Simulation summary

tetragonal Pb<sub>2</sub>ZrTiO<sub>6</sub> (P4mm, tetragonal) by r²SCAN -> spontaneous polarization P<sub>s</sub> 90.2 μC cm⁻², upper bound on the polarization switching barrier 39.6 meV per atom, potential-well depth of the polar phase (upper limit) 39.6 meV per atom, upper bound on the theoretical polarization switching field 8.0 MV/cm, nonpolar reference energy per atom above the polar state 39.6 meV per atom; vs measured: PbZr0.5Ti0.5O3 (alloy): spontaneous polarisation 35.7 μC/cm² (MOD film on platinum, annealed at 700 C)
rhombohedral RuSiP<sub>3</sub>O<sub>11</sub> (R-3c, rhombohedral) by r²SCAN -> average frequency weighted by the Ru partial VDOS 242 cm⁻¹, average frequency weighted by the Si partial VDOS 608 cm⁻¹, average frequency weighted by the P partial VDOS 636 cm⁻¹, average frequency weighted by the O partial VDOS 542 cm⁻¹
tetragonal Sc<sub>3</sub>MgRu<sub>2</sub> (P4/mmm, tetragonal) by r²SCAN -> Eliashberg coupling constant λ 0.24, partial λ of the lowest three phonon branches relative to λ<sub>tot</sub> 28 %, superconducting transition temperature 0.00 K, T<sub>c</sub>^aniso 0.00 K, Sommerfeld constant γ including the electron-phonon factor (1 + λ) 9.9 mJ/(K² mol of formula units), spin-summed Fermi-level DOS 0.56 per eV per atom
cubic NbRhGe (F-43m, cubic), electrons as charge carriers by HSE06 + spin-orbit coupling -> maximum PF/τ at 300 K 7.6 ×10¹⁰ W/(m K² s), maximum PF/τ at 600 K 20 ×10¹⁰ W/(m K² s), maximum PF/τ at 900 K 37 ×10¹⁰ W/(m K² s)